First-principles data

cation-first GaIn3P4-on-GaAs heterojunction at a strain of +2.5% | HSE06 with PBE spin-orbit shift and PBE potential alignment (remark: positive if it keeps its carrier in the second material) | valence band offset 0.444 eV | ΔECB 0.216 eV
Mg2Cd2Se3Te/In2PAs (ε = −0.3%, cation-first stacking, As–Be pairs) | HSE06 with PBE spin-orbit shift and PBE potential alignment (remark: positive if it keeps its carrier in the second material) | valence band offset 1.10 eV | ΔECB 0.108 eV